DFT results

When cubic LaMgAl4 (F-43m) is calculated with r²SCAN, from the Fermi surface, the average plasma frequency is 3.88 eV. When the (121) facet of tetragonal Fe4Pt (I4/m) is calculated with r²SCAN, the surface energy σ is 2.27 J m⁻². When rhombohedral Tl2ZrI6 (R-3) is calculated with r²SCAN+rVV10, the mean atomic volume is 40.3 Å³/atom. We ran r²SCAN on ZnAu2AlF7 (Imma) and found that its mean atomic volume is 12.9 Å³/atom.